Computed values

Task: estimate the r2SCAN meta-GGA result for hexagonal Ti2MoWSe8 (P-6m2) (superlattice with a 1 + 1 repeat).
Answer: calculated band gap 0.00 eV